First-principles data

PBEsol with spin–orbit coupling run on Heusler YAu2In finished: plasma energy = 6.1 eV, root mean square Fermi speed = 0.83 ×10⁶ m/s, states of both spins at Fermi level = 0.42 per eV per atom, electron phonon coupling lambda = 0.81, transport electron phonon coupling = 0.86, phonon energy below which half of the transport coupling lies = 4.5 meV
r²SCAN run on Y2Pd2In (P4/mbm) finished: plasma energy (a) = 3.1 eV, plasma energy (c) = 4.3 eV
PBEsol with spin–orbit coupling run on HfCuSn (P63mc, No. 186) finished: plasma energy = 2.9 eV, root mean square Fermi speed = 0.42 ×10⁶ m/s, coupling weighted logarithmic mean phonon energy = 12 meV, coupling weighted root mean square phonon energy = 14 meV, lambda times mean square phonon energy = 53 meV², phonon energy below which half of lambda lies = 12 meV
GGA-PBEsol run on Mn2Ga5 (P4/mbm, No. 127) finished: plasma energy (carriers by spin, majority) = 2.6 eV, states at Fermi level (carriers by spin, majority) = 0.16 per eV per atom, electron phonon coupling lambda (carriers by spin, majority) = 0.28, transport electron phonon coupling (carriers by spin, majority) = 0.27, plasma energy (carriers by spin, minority) = 1.9 eV, states at Fermi level (carriers by spin, minority) = 0.30 per eV per atom
r²SCAN run on YZnSn (P63/mmc, No. 194) finished: plasma energy (a) = 2.4 eV, plasma energy (c) = 1.6 eV
r²SCAN run on Ti3Al2O (P4132, No. 213) finished: plasma energy = 1.6 eV, root mean square Fermi speed = 0.17 ×10⁶ m/s, states of both spins at Fermi level = 0.46 per eV per atom, electron phonon coupling lambda = 0.33, transport electron phonon coupling = 0.32, phonon energy below which half of the transport coupling lies = 30 meV
r²SCAN run on Ta2AlC MAX phase finished: plasma energy = 5.0 eV, root mean square Fermi speed = 0.67 ×10⁶ m/s, states of both spins at Fermi level = 0.31 per eV per atom, electron phonon coupling lambda = 0.31, transport electron phonon coupling = 0.33, phonon energy below which half of the transport coupling lies = 19 meV
GGA-PBEsol run on Ti5As3 (Pnma) finished: plasma energy (a) = 1.6 eV, plasma energy (b) = 1.6 eV, plasma energy (c) = 1.5 eV
r²SCAN run on MnP-type platinum monogermanide finished: plasma energy (a) = 4.4 eV, plasma energy (b) = 5.0 eV, plasma energy (c) = 4.3 eV
r²SCAN run on pyrite-type palladium diarsenide finished: plasma energy = 2.0 eV, root mean square Fermi speed = 0.43 ×10⁶ m/s, states of both spins at Fermi level = 0.15 per eV per atom, electron phonon coupling lambda = 0.10, transport electron phonon coupling = 0.10, phonon energy below which half of the transport coupling lies = 20 meV
PBEsol with spin–orbit coupling run on Re3N (P-6m2, No. 187) finished: plasma energy = 6.1 eV, root mean square Fermi speed = 0.62 ×10⁶ m/s, states of both spins at Fermi level = 0.44 per eV per atom, electron phonon coupling lambda = 0.46, transport electron phonon coupling = 0.49, phonon energy below which half of the transport coupling lies = 22 meV
r²SCAN run on Zr2Pd3Cu (P4mm, No. 99) finished: plasma energy = 4.0 eV, root mean square Fermi speed = 0.59 ×10⁶ m/s, coupling weighted logarithmic mean phonon energy = 13 meV, coupling weighted root mean square phonon energy = 16 meV, lambda times mean square phonon energy = 41 meV², phonon energy below which half of lambda lies = 13 meV
PBEsol with spin–orbit coupling run on MgTaRuRh (F-43m, No. 216) finished: plasma energy = 1.8 eV, root mean square Fermi speed = 0.44 ×10⁶ m/s, coupling weighted logarithmic mean phonon energy = 19 meV, coupling weighted root mean square phonon energy = 22 meV, lambda times mean square phonon energy = 21 meV², phonon energy below which half of lambda lies = 20 meV
r²SCAN run on NaAg2 (Fd-3m) finished: plasma energy = 6.1 eV, root mean square Fermi speed = 1.04 ×10⁶ m/s, coupling weighted logarithmic mean phonon energy = 9.4 meV, coupling weighted root mean square phonon energy = 12 meV, lambda times mean square phonon energy = 28 meV², phonon energy below which half of lambda lies = 9.3 meV
PBEsol with spin–orbit coupling run on BiPtSe (P213, No. 198) finished: plasma energy = 3.3 eV, root mean square Fermi speed = 0.44 ×10⁶ m/s, states of both spins at Fermi level = 0.50 per eV per atom, electron phonon coupling lambda = 0.52, transport electron phonon coupling = 0.50, phonon energy below which half of the transport coupling lies = 8.7 meV
r²SCAN run on MgAgZn4 (F-43m, No. 216) finished: plasma energy = 6.3 eV, root mean square Fermi speed = 0.97 ×10⁶ m/s, states of both spins at Fermi level = 0.25 per eV per atom, electron phonon coupling lambda = 0.37, transport electron phonon coupling = 0.37, phonon energy below which half of the transport coupling lies = 12 meV
PBEsol with spin–orbit coupling run on ZrSiTe (P4/nmm) finished: plasma energy = 1.8 eV, root mean square Fermi speed = 0.52 ×10⁶ m/s, coupling weighted logarithmic mean phonon energy = 19 meV, coupling weighted root mean square phonon energy = 26 meV, lambda times mean square phonon energy = 64 meV², phonon energy below which half of lambda lies = 26 meV
PBEsol with spin–orbit coupling run on HfNiAu (I4mm, No. 107) finished: plasma energy (a) = 4.6 eV, plasma energy (c) = 3.5 eV
PBEsol with spin–orbit coupling run on Ta2CrB2 (P4/mbm, No. 127) finished: plasma energy = 2.4 eV, root mean square Fermi speed = 0.31 ×10⁶ m/s, coupling weighted logarithmic mean phonon energy = 29 meV, coupling weighted root mean square phonon energy = 39 meV, lambda times mean square phonon energy = 220 meV², phonon energy below which half of lambda lies = 32 meV
r²SCAN run on LaPdSn (P-62m) finished: plasma energy = 2.1 eV, root mean square Fermi speed = 0.41 ×10⁶ m/s, coupling weighted logarithmic mean phonon energy = 10 meV, coupling weighted root mean square phonon energy = 12 meV, lambda times mean square phonon energy = 22 meV², phonon energy below which half of lambda lies = 11 meV
PBEsol with spin–orbit coupling run on Ba2PdPtIn4 (Amm2, No. 38) finished: plasma energy = 3.7 eV, root mean square Fermi speed = 0.58 ×10⁶ m/s, coupling weighted logarithmic mean phonon energy = 8.6 meV, coupling weighted root mean square phonon energy = 10 meV, lambda times mean square phonon energy = 35 meV², phonon energy below which half of lambda lies = 8.9 meV
r²SCAN run on NbSiAs (P4/nmm) finished: plasma energy (a) = 2.2 eV, plasma energy (c) = 2.0 eV
PBEsol with spin–orbit coupling run on BaIr2GaAs (I4mm, No. 107) finished: plasma energy (a) = 2.6 eV, plasma energy (c) = 3.7 eV
r²SCAN run on NdIrGe (Pnma, No. 62) finished: plasma energy (a) = 3.6 eV, plasma energy (b) = 4.2 eV, plasma energy (c) = 3.2 eV